First-principles data

Calculations on La on Hf's site next to S on O's site in monoclinic HfO2 in P21/c (charge 0, spin 1/2, on the O site with 3 Hf at a mean 2.08 Å, about C1 symmetry) with PBEsol on HSE06 geometries (remark: this charge is never the stable one) yield a total spin-up minus spin-down population of the Hf atoms of 0.02 electrons, a total spin-up minus spin-down population of the La atoms of 0.03 electrons, a total spin-up minus spin-down population of the O atoms of 0.46 electrons and a total spin-up minus spin-down population of the S atoms of 0.50 electrons.